Computed values

We ran r²SCAN on an extra La atom in amorphous W2C (relaxed from the largest voids, mean over sites) (remark: a learned potential made the glass) and found that its Bader charge of La at the saddle point of the lowest-barrier hop is 1.24 e, its Bader volume of La at the saddle point of the lowest-barrier hop is 18.1 Å3, its local moment on the La atom at the top of the lowest migration barrier is 0 μB and its first-neighbor distance of La at the saddle of the hop with the lowest activation energy is 2.42 Å.
When interstitially incorporated La in amorphous Ru<sub>50</sub>Ti<sub>50</sub> (relaxed from the largest voids, mean over sites) is calculated with r²SCAN (remark: a learned potential made the glass), the Bader charge of La at the saddle point of the lowest-barrier hop is 0.90 e, the Bader volume of La at the saddle point of the lowest-barrier hop is 20.7 Å3, the local moment on the La atom at the top of the lowest migration barrier is 0 μB and the first-neighbor distance of La at the saddle of the hop with the lowest activation energy is 2.64 Å.